First-principles data

Crystal  Space group  Theory  Computed band gap Eg [eV]
ordered LuW₀.₅Mo₀.₅  P4mm, tetragonal  PBEsol  0.00